{"formula": "Cd1 S4 Yb2", "sg": "I41/amd, no. 141", "case": "neutral antisite Cd on the S sublattice, 28 atoms/cell", "xc": "rev-vdW-DF2", "remark": "doubtful: a label or description may not fit the structure that was computed", "N(E) within ~0.4 eV of E_F [states/eV per atom]": 0.283}
{"formula": "Al3 Mo1 Ti4", "sg": "Cm, no. 8", "case": "Si-for-Al substitution (next to 4 Al, 2 Mo and 6 Ti), substitution level 1/15", "xc": "r²SCAN+SOC", "N(E) within ~0.4 eV of E_F [states/eV per atom]": 0.770}